atomic F adsorbed on hydroxylated anatase TiO2(001), with 4.7 terminal OH per nm², coverage 0.78 per nm² by r2SCAN+rVV10 (remark: the real surface's reconstruction is left out) → shortest adsorbate–surface F–Ti distance 1.91 Å